First-principles data

Crystal & Symmetry & System & Method & Remark & Result & experimental value \\
\hline
Re$_2$S$_3$Se & Pm & - & vdW-DF3-opt1 & - & density of states N(E) averaged over approximately E$_F$ ± 0.2 eV 0.279 states/eV per atom & - \\
InAlTe$_2$ & I4/mcm & - & SCAN+rVV10 & doubtful: it includes the strain energy of another functional's geometry & E$_{form}$ -0.39 eV per atom & - \\
NbCoMo4 & Cmm2 & on the lattice of NbWMo4 & r2SCAN meta-GGA & - & density of states N(E) averaged over approximately E$_F$ ± 0.2 eV 0.703 states/eV per atom; degree of spin polarisation around E$_F$ -11.07 %; maximum site-projected spin moment 2.037 Bohr magnetons & - \\
Pt$_4$Cu & I4/mmm & - & HSE12 & - & volume per atom 14.5 Å3/atom & - \\
Lu$_2$PdAg & P4/mmm & - & r2SCAN meta-GGA & - & bulk elastic modulus 93 GPa & - \\
ZnAlB$_4$ & P6/mmm & - & GGA-PBEsol & - & calculated bandgap 0.00 eV & - \\
cubic GaN & - & +2.4% equibiaxial strain in (110), other strain components zero & AM05 & - & calculated bandgap 1.40 eV & unstrained GaN (cubic, F-43m): band gap 3.3 eV \\
Sr$_2$ZrTiO$_6$ & C2/m & (001) plane strained biaxially by +1.6% & MACE-MPA-0+D3(BJ) (machine-learned potential) & - & volume per atom 13.3 Å3/atom & - \\
NbPd$_2$ & C2/m & - & mBEEF & - & density of states N(E) averaged over approximately E$_F$ ± 0.4 eV 0.603 states/eV per atom & - \\
InGaAsSb & Pmn21 & - & HSE06 hybrid DFT & doubtful: it includes the strain energy of another functional's geometry & E$_{form}$ -0.28 eV per atom & - \\
Sc2Se2S & Immm & - & GGA-PBEsol & - & volume per atom 22.2 Å3/atom & - \\
Hg$_3$Sn$_2$Se$_4$Te & R3m & - & HSE06 hybrid DFT & - & calculated bandgap 0.00 eV & - \\